DFT results

[r2SCAN ΔSCF] monoclinic Ga2O3, Br_O defect, charge +1, on the O site with 3 Ga at 1.84 to 1.94 Å, atom: Ga with 3 O at 1.80 to 1.82 Å and 1 Br at 2.40 Å, 2.4 Å from the defect (remark: such values missed their lab check, which had only other elements): Ga 2p binding energy shift with respect to the corresponding site in the pristine bulk = 0.96 eV, Ga 2p XPS chemical shift vs. the mean of all gallium sites in the defect-free crystal = 1.01 eV, Ga 2p initial-state CLS vs. the equivalent site in defect-free bulk = 1.17 eV, core-hole screening component of the gallium 2p XPS chemical shift vs. the same crystallographic site in the defect-free crystal = -0.21 eV
[LAK ΔSCF on r2SCAN geometries] amorphous InGaO_x (In/Ga = 2/1), Ga atom (neighbours O at 1.82, 1.86 and 1.90 Å; H at 1.53 Å; nearest metal In at 3.00 Å; 1.53 Å from the defect) at an O vacancy holding one H (charge -1; as H on metal; the missing O was bonded to 2 In and 2 Ga; nearest metals In at 1.6 Å, In at 2.0 Å, Ga at 2.2 Å, Ga at 3.0 Å and Ga at 3.3 Å) (remark: not checked against measurements; a learned potential made the glass; it may ionize in a larger cell; metals trap two of the electrons, and in HSE06 such forms are almost never as stable as charge +1; includes a lasting rearrangement of the glass; without the cell's charged background, about 0.2 eV higher per unit of positive charge): Ga 2p binding energy relative to the average for gallium in the defect-free film = -0.61 eV